With PBEsol, we obtain for the Sc₂AuAl₃ (10-10) surface (P6₃/mmc) (t_film = 9.3 Å) a surface formation energy of 1.45 J/m^2.

With HSE06, we obtain for neutral V_{In} (8-fold site) in La₉Ru₄In₅ (I4/mmm) (cell size N_atoms = 36) a density of states within about 0.4 eV of the Fermi energy of 0.598 states/eV per atom.